| Crystal | System | Method | Remark | Infrared intensity per cell for polarization perpendicular to the surface [km/mol] |
|---|---|---|---|---|
| hydroxylated α-cristobalite SiO₂(101) (single silanols, 4.9 OH/nm²) | band of the scissor of OH2 bonded to La (one mode per cell) at the reacting site before the step La-O-H* + HfCl4 → La-O-HfCl3* + HCl (earlier: LaCp3 binds at O-H and loses Cp as CpH, then H2O replaces the grafted group's Cp with OH, releasing CpH (twice)), slab model with a cell area of 1.6 nm² | DFT (PBEsol) | not checked against measurements; other bonds also changed, which the equation doesn't show | 28 |